Crystal; System; Functional; d_min(Mn-Al) [Å]; Extra boundary-normal displacement of the grains compared with the clean boundary (positive = expansion) [Å]; Magnetic moment of the Mn solute [μ_B]
Mn substituting for Sc at the Σ5 (210)[001] symmetric tilt grain boundary in L12 Al3Sc; 2.68 solute atoms per nm²; r2SCAN meta-GGA; 2.67; -0.03; 3.41